According to harmonic transition-state theory on r2SCAN+rVV10//rev-vdW-DF2, the elementary step SiICH2CHCH2* → SiCH2CHCH2* + I* at the Co/Si-terminated (110) surface of CoSi2 (remark: the same calculation in rev-vdW-DF2 missed its lab check on barriers; the surface itself rearranges) has a log10(k_f/s⁻¹) at 200 °C of 8.1, a log10(k_f/s⁻¹) at 300 °C of 8.8 and a log10(k_f/s⁻¹) at 400 °C of 9.4.
According to harmonic transition-state theory on rev-vdW-DF2, the surface reaction CH3CH(CH3)OH(ads) → CH3CH(CH2)OH(ads) + H(ads) on Rh(111) precovered with 1.9 ethylcyclopentadienyl groups per nm² (lateral cell area: 1.57 nm²) (remark: this method missed its lab check on clean surfaces' barriers; may be too fast, as any rise to the separated fragments isn't counted) has a log10(k_f/s⁻¹) at 200 °C of 5.6, a log10(k_f/s⁻¹) at 300 °C of 6.8 and a log10(k_f/s⁻¹) at 400 °C of 7.6.